DFT results

[revPBE+D3(BJ)] copper iodide (CuI), freestanding sheet, two layers, parallel, I over Cu: bilayer E_bind per unit area = 0.472 J/m2
[PBE+D3(BJ)] platinum ditelluride (PtTe2), freestanding sheet, two layers, parallel, Te over Te: bilayer E_bind per unit area = 0.295 J/m2
[rev-vdW-DF2] Si3H, sheet, two layers, parallel, H over a hollow: bilayer E_bind per unit area = 0.211 J/m2
[MACE-MPA-0+D3(BJ) (machine-learned potential)] BiSbTe3, freestanding sheet, two layers, turned 180°, Te over a deeper Te: bilayer E_bind per unit area = 0.468 J/m2
[PET-MAD-S 1.6+D3(BJ) (machine-learned potential)] magnesium iodide (MgI2), freestanding sheet, two layers, parallel, I over a deeper I: bilayer E_bind per unit area = 0.190 J/m2
[PBE+D3(BJ)] platinum diselenide (PtSe2), freestanding sheet, two layers, parallel, Se over Se: bilayer E_bind per unit area = 0.290 J/m2
[SevenNet-l3i5+D3(BJ) (machine-learned potential)] InGaTe2, freestanding sheet, two layers, parallel, Te over Te: bilayer E_bind per unit area = 0.170 J/m2
[DFT (LDA)] WSeTe, freestanding sheet, two layers, turned 180°, Se over a hollow: bilayer E_bind per unit area = 0.156 J/m2
[PET-MAD-S 1.6 (machine-learned potential)] GeBi2SeTe3, freestanding sheet, two layers, parallel, Se over Bi (remark: doubtful: it includes the strain energy of another functional's geometry): bilayer E_bind per unit area = 0.126 J/m2
[DFT (LDA)] bismuth(III) selenide (Bi2Se3), freestanding sheet, two layers, turned 180°, Se over Bi: bilayer E_bind per unit area = 0.252 J/m2
[PBE+D3(BJ)] gallium(II) selenide (GaSe), freestanding sheet, two layers, parallel, Se over Se: bilayer E_bind per unit area = 0.195 J/m2
[PBE+D3(BJ)] ZrNBr, sheet, two layers, parallel, Br over Zr: bilayer E_bind per unit area = 0.302 J/m2
[PET-MAD-S 1.6+D3(BJ) (machine-learned potential)] SbGaSe2S, freestanding sheet, two layers, parallel, Se over S: bilayer E_bind per unit area = 0.214 J/m2
[PBE+D3(BJ)] GeSSe, sheet, two layers, parallel, Se over Ge: bilayer E_bind per unit area = 0.321 J/m2
[MACE-MPA-0+D3(BJ) (machine-learned potential)] InSbSeTe2, freestanding sheet, two layers, parallel, Te over In: bilayer E_bind per unit area = 0.413 J/m2
[PBEsol+D3(BJ)] CaCl2, sheet, two layers, parallel, Cl over Ca: bilayer E_bind per unit area = 0.266 J/m2